At the r2SCAN+SOC level, PtTe₅ (100) in Cmmm (film 6.2 angstroms in thickness) shows a workfunction of 4.9 eV.
At the HSE12s+SOC level, W₂TaTi (110) in F4̄3m (film 6.7 angstroms in thickness) shows a workfunction of 4.8 eV.